SSb2SeTe (space group R3m, #160), -0.75% biaxial strain in the (0001) plane
functional: PBE0
remark: doubtful: the step to a band edge, which was taken from another method's bands, may not hold here
computed smallest direct gap: 0.861 eV

baddeleyite-type titania (space group P2_1/c, #14)
functional: RPBE
computed smallest direct gap: 2.320 eV
measured: TiO2 (anatase, I41/amd): smallest direct gap 3.5 eV

Na8Fe5O10 (space group Cm)
functional: PBE+U
volume per atom: 14.3 Å3/atom

β-PbO (space group Pbcm), started as Pbcm
functional: DFT-LDA
remark: doubtful: it includes the strain energy of another functional's geometry
ΔH_f: -1.25 eV atom⁻¹
measured: formation enthalpy -217.3 kJ/mol (massicot, 298 K)